{"compound": "ZnMgGeO4", "space_group": "Imma", "system": "neutral V_Ge, periodic cell with 28 atoms", "method": "LAK", "net magnetic moment of the simulation cell (spin only) [μB]": 4, "highest spin moment of any atom [μB]": 0.417}
{"compound": "wurtzite indium(III) nitride", "space_group": "P63mc", "system": "Si_N, sublattice concentration 1/18", "method": "DFT (LDA)", "remark": "doubtful", "net magnetic moment of the simulation cell (spin only) [μB]": 0.162, "highest spin moment of any atom [μB]": 0.024}
{"compound": "CdSiMoO6", "space_group": "P312", "system": "neutral Mo_i, periodic cell with 27 atoms", "method": "DFT-r2SCAN", "remark": "doubtful", "net magnetic moment of the simulation cell (spin only) [μB]": 0.469, "highest spin moment of any atom [μB]": 1.921}
{"compound": "Ge3Si3N8", "space_group": "C2", "system": "Ga_Si (site 1 of 2), sublattice concentration 1/6", "method": "DFT (LDA)", "net magnetic moment of the simulation cell (spin only) [μB]": 1, "highest spin moment of any atom [μB]": 0.110}
{"compound": "carbon", "system": "B_C in a sheet, sublattice concentration 1/32", "method": "DFT-PBE", "remark": "doubtful: the moment doesn't fit the electron count, so bands are partly filled on this k-mesh", "net magnetic moment of the simulation cell (spin only) [μB]": 0.556, "highest spin moment of any atom [μB]": 0.039}
{"compound": "TiSn2S4Se2", "space_group": "P3m1", "system": "neutral Ti interstitial, 36-atom cell", "method": "DFT-r2SCAN", "remark": "doubtful: the moment doesn't fit the electron count, so bands are partly filled on this k-mesh", "net magnetic moment of the simulation cell (spin only) [μB]": 0.625, "highest spin moment of any atom [μB]": 0.205}
{"compound": "Cu2In2SeS3", "space_group": "C2", "system": "Ni substituting for Cu, 1 in 8", "method": "DFT-PBEsol", "net magnetic moment of the simulation cell (spin only) [μB]": 1.078, "highest spin moment of any atom [μB]": 0.622}
{"compound": "AlGa3P3As", "space_group": "R3m", "system": "neutral V_P (site 2 of 3), periodic cell with 32 atoms", "method": "TPSS", "remark": "doubtful", "net magnetic moment of the simulation cell (spin only) [μB]": 0.156, "highest spin moment of any atom [μB]": 0.015}
{"compound": "lithium chloride", "space_group": "Immm", "system": "Zn_Li, +1.5% biaxial strain in the (110) plane, 1/27 doping", "method": "r2SCAN+rVV10", "net magnetic moment of the simulation cell (spin only) [μB]": 1, "highest spin moment of any atom [μB]": 0.402}
{"compound": "GeSb2S2Te2", "space_group": "R3m", "system": "neutral V_Sb (site 1 of 2), periodic cell with 28 atoms", "method": "DFT-HSE06", "remark": "doubtful", "net magnetic moment of the simulation cell (spin only) [μB]": 0.000, "highest spin moment of any atom [μB]": 0.000}
{"compound": "orthorhombic perovskite SZO", "space_group": "Pnma", "system": "F_O (site 2 of 2), x_F = 4.17%", "method": "DFT (LDA)", "remark": "doubtful", "net magnetic moment of the simulation cell (spin only) [μB]": 0.002, "highest spin moment of any atom [μB]": 0.000}
{"compound": "MgIr2O4", "space_group": "Fd-3m", "system": "neutral Mg-on-Ir antisite, 28-atom cell", "method": "DFT (LDA)", "remark": "doubtful", "net magnetic moment of the simulation cell (spin only) [μB]": 0.000, "highest spin moment of any atom [μB]": 0.000}
{"compound": "In5P2As3", "space_group": "Cm", "system": "neutral V_As (site 2 of 3), periodic cell with 30 atoms", "method": "DFT-PBE", "remark": "doubtful: the moment doesn't fit the electron count, so bands are partly filled on this k-mesh", "net magnetic moment of the simulation cell (spin only) [μB]": 0.804, "highest spin moment of any atom [μB]": 0.079}
{"compound": "WZ aluminum arsenide", "system": "neutral V_Al, periodic cell with 36 atoms", "method": "DFT-PBEsol", "remark": "doubtful", "net magnetic moment of the simulation cell (spin only) [μB]": 0.243, "highest spin moment of any atom [μB]": 0.038}
{"compound": "SnGe3Si2N8", "space_group": "Pm", "system": "Ga substituting for Ge (site 2 of 3), 1 in 6", "method": "PBEsol+D3", "remark": "doubtful: the moment doesn't fit the electron count, so bands are partly filled on this k-mesh", "net magnetic moment of the simulation cell (spin only) [μB]": 0.579, "highest spin moment of any atom [μB]": 0.070}
{"compound": "epsilon-indium monoselenide", "system": "Bi_Se (site 2 of 2), sublattice concentration 1/16", "method": "DFT (LDA)", "remark": "doubtful", "net magnetic moment of the simulation cell (spin only) [μB]": 0.000, "highest spin moment of any atom [μB]": 0.000}
{"compound": "SiO2", "space_group": "I-4", "system": "B substituting for Si, 1 in 12", "method": "DFT-PBE", "net magnetic moment of the simulation cell (spin only) [μB]": 1, "highest spin moment of any atom [μB]": 0.231}
{"compound": "KCsBrI", "space_group": "Pmm2", "system": "neutral V_Br, +1% biaxial strain in the (100) plane of the ordered structure, 32-atom supercell", "method": "PBEsol+D3(BJ)", "remark": "doubtful: the moment doesn't fit the electron count, so bands are partly filled on this k-mesh", "net magnetic moment of the simulation cell (spin only) [μB]": 0.750, "highest spin moment of any atom [μB]": 0.099}
{"compound": "Ge2Si", "space_group": "Cm", "system": "neutral V_Ge (next to 1 Ge and 3 Si), periodic cell with 30 atoms", "method": "DFT-PBE", "remark": "doubtful", "net magnetic moment of the simulation cell (spin only) [μB]": 0.366, "highest spin moment of any atom [μB]": 0.060}
{"compound": "tungsten molybdenum sulfide WMoS4", "system": "vanadium on the tungsten site in a sheet, sublattice concentration 1/6", "method": "DFT-PBE", "remark": "doubtful", "net magnetic moment of the simulation cell (spin only) [μB]": 0.355, "highest spin moment of any atom [μB]": 0.061}
{"compound": "W2S3Se", "space_group": "P-6m2", "system": "Cl_Se, x_Cl = 25%", "method": "DFT (LDA)", "remark": "doubtful", "net magnetic moment of the simulation cell (spin only) [μB]": 0.001, "highest spin moment of any atom [μB]": 0.001}
{"compound": "2H-silicon carbide", "space_group": "P63mc", "system": "Ga_Si, sublattice concentration 1/18", "method": "DFT-PBEsol", "remark": "doubtful", "net magnetic moment of the simulation cell (spin only) [μB]": 0.115, "highest spin moment of any atom [μB]": 0.009}
{"compound": "poitevinite (H2CuSO5)", "system": "N_O (site 2 of 5), x_N = 5%", "method": "PBE+U+D3(BJ)", "remark": "doubtful", "net magnetic moment of the simulation cell (spin only) [μB]": 1.001, "highest spin moment of any atom [μB]": 0.749}
{"compound": "GaIn3Te2Se2", "space_group": "P3m1", "system": "Si_In (next to 1 In and 3 Se), sublattice concentration 1/12", "method": "PBE+D3(BJ)", "remark": "doubtful", "net magnetic moment of the simulation cell (spin only) [μB]": 0.333, "highest spin moment of any atom [μB]": 0.022}
{"compound": "potassium iron trifluoride", "space_group": "I4/mcm", "system": "neutral O_i, periodic cell with 30 atoms", "method": "DFT-HSE06", "net magnetic moment of the simulation cell (spin only) [μB]": 26, "highest spin moment of any atom [μB]": 3.798}
{"compound": "Hf2GeSiO8", "space_group": "I-4", "system": "Nb substituting for Hf (site 1 of 2), 1 in 4", "method": "revPBE", "remark": "doubtful", "net magnetic moment of the simulation cell (spin only) [μB]": 1}
{"compound": "In2SeS", "system": "Cl_Se in a sheet, sublattice concentration 1/9", "method": "DFT-PBE", "remark": "doubtful", "net magnetic moment of the simulation cell (spin only) [μB]": 0.500, "highest spin moment of any atom [μB]": 0.019}
{"compound": "SnGeS3Se", "space_group": "P1", "system": "Br_S (site 1 of 3), sublattice concentration 1/18", "method": "DFT-r2SCAN", "net magnetic moment of the simulation cell (spin only) [μB]": 1, "highest spin moment of any atom [μB]": 0.158}
{"compound": "yttrium tantalum niobium oxide Y2TaNbO8", "space_group": "P2", "system": "N_O (site 3 of 4), x_N = 12.5%", "method": "DFT-r2SCAN", "net magnetic moment of the simulation cell (spin only) [μB]": 1}
{"compound": "smithsonite (ZnCO3)", "space_group": "R-3c", "system": "neutral Zn vacancy, 40-atom cell", "method": "DFT (LDA)", "remark": "doubtful: the moment doesn't fit the electron count, so bands are partly filled on this k-mesh", "net magnetic moment of the simulation cell (spin only) [μB]": 1.809, "highest spin moment of any atom [μB]": 0.122}
{"compound": "TiPtSi", "space_group": "I-4m2", "system": "neutral Pt-on-Ti antisite, under -0.8% of biaxial strain in the (001) plane (on the ordered crystal's own axes), 24-atom cell", "method": "DFT (LDA)", "remark": "doubtful", "net magnetic moment of the simulation cell (spin only) [μB]": 0.002, "highest spin moment of any atom [μB]": 0.000}
{"compound": "scandium aluminum nitride ScAlN2", "space_group": "Pmn21", "system": "neutral V_N (next to 3 Al and 1 Sc), periodic cell with 32 atoms", "method": "DFT-PBEsol", "remark": "doubtful: the moment doesn't fit the electron count, so bands are partly filled on this k-mesh", "net magnetic moment of the simulation cell (spin only) [μB]": 0.851, "highest spin moment of any atom [μB]": 0.154}